Calculations on V5S4 (space group I4/m) with PET-OMat-S (machine-learned potential) (remark: without LO-TO splitting) yield an ω_max(Γ) of 399 cm-1. With PET-OMAD-S (machine-learned potential), we obtain for Pd (space group R-3m) a Hill shear modulus of 32.07 GPa, a Hill-averaged Young's modulus of 91.26 GPa, a structural energy difference ΔE relative to the fcc phase of 18.70 meV atom⁻¹, an isotropic Poisson ratio (VRH) of 0.423, a polycrystalline P-wave velocity of 4.450 km s⁻¹ and a polycrystalline shear wave velocity of 1.627 km s⁻¹. Experimentally, Pd (Fm-3m) has a Young's modulus of 117 GPa (99.5% purity). Experimentally, Pd (cubic, Fm-3m) has a shear modulus of 46.15 GPa (298 K). Experimentally, Pd (fcc, Fm-3m) has a Poisson's ratio of 0.39 (298 K, annealed), a longitudinal speed of sound of 4540 m/s (293 K) and a transverse speed of sound of 1900 m/s. With vdW-DF-cx, we obtain for CdSnS2 (space group P4/mmm) an average DOS within approximately ±0.2 eV of the Fermi level of 0.185 states/eV per atom and a Fermi velocity averaged over the Fermi surface of 6.713 10⁵ m/s. With PBEsol, we obtain for Hf3WAl2 (space group P-3m1) a B0 of 147 GPa. Calculations on RbTlO (space group R3m) with HSE06 yield a theoretical band-gap energy of 1.91 eV. Calculations on ZrTaTi2 (space group Fm-3m) with PBEsol yield a cell volume per atom of 17.9 Å3/atom. Calculations on InAuI2 (space group C2/m) with PBEsol (remark: without LO-TO splitting) yield an ω_max(Γ) of 194 cm-1. With r²SCAN, we obtain for Hf4CO3 (space group P4/mmm) (remark: doubtful: two programs disagree under PBEsol) a crystallographic density Dx of 13.49 g/cm3. With HSE06, we obtain for ZrNi3Si2 (space group P6/mmm) (remark: doubtful) an E_form of -0.74 eV per atom. Calculations on beta-yttrium disilicate with PBEsol yield an E_form of -3.31 eV per atom. Calculations on Al2GeSe (space group I-42d) (biaxially strained by +2% in the (001) plane) with HSE06 yield a theoretical Eg (direct) of 1.879 eV. Calculations on Cs2AuAlH6 (space group Cm) with rMS-RPBEl yield a theoretical Eg (direct) of 4.366 eV.